formula & system & method & remark & smallest bonded O–Cu distance [Å] & largest bond length d(O–Cu) [Å] & O–Hf bond length to the adsorbate [Å] \\
\hline
bare Cu2O(111) & surface O atom (bonded to 3 Cu, and to Hf of the adsorbate; 0.1 Å above the adsorbate-free surface's top heavy atom) beside intact adsorbed HfCp(NMe2)3, coverage 0.81 per nm² & r2SCAN+rVV10 & another termination may be more stable; the surface is metastable, as it has a lower form; partly dissociated, with a bond stretched by over 18% & 1.86 & 1.90 & 2.09 \\